With DFT (PBEsol), we obtain for RbTl2F7 (#65) a B_0 of 58 GPa.